Simulation summary

- NpLaCs2Se4 [No. 164]: r²SCAN+rVV10 energy above the convex hull 1 meV per atom, atomization energy per atom 4.64 eV/atom, calculated density 5.71 g/cm³, formation enthalpy with spin-orbit coupling -1.923 eV/atom
- Zn2Ir2Co2TaHf [No. 115]: DFT-r2SCAN Ir–Zn nearest-neighbor distance 2.62 Å, Ta–Ir nearest-neighbor distance 2.62 Å, Co–Zn nearest-neighbor distance 2.63 Å, Ta–Co nearest-neighbor distance 2.63 Å, Hf–Co nearest-neighbor distance 2.68 Å
- CuBaP [No. 187]: DFT-r2SCAN density of electronic states at εF 0.076 per eV per atom
- NaTl2PuCl6 [P21/c]: r²SCAN+U volume 30 Å3/atom
- MoTl2I6 [No. 148]: r²SCAN+U+rVV10 net magnetization 0.068 T, spin polarization at the Fermi level 94 %
- NdCoH6 [R-3m]: DFT-r2SCAN electric field gradient Vzz at Co -1.58 ×10²¹ V/m², electric field gradient asymmetry η at the cobalt nucleus 0.00, absolute value of eQV_zz/h at the cobalt nucleus 16.0 MHz, highest NQR transition frequency for Co 3.43 MHz, electric field gradient Vzz at H 1.08 ×10²¹ V/m², electric field gradient asymmetry η at the hydrogen nucleus 0.36
- In7CuLa2 [No. 99]: DFT-r2SCAN volume 26 Å3/atom
- PtNi2S6 [No. 12]: r²SCAN+rVV10 in-plane conduction-band effective mass 0.56 m_0, DOS effective mass md* of the conduction band 1.3 m_0, effective density of states at the conduction band edge at room temperature 3.6e+19 cm⁻³, CB1–CB2 separation 0.24 eV, hole effective mass mh* 1.2 m_0, in-plane effective mass of holes 1.6 m_0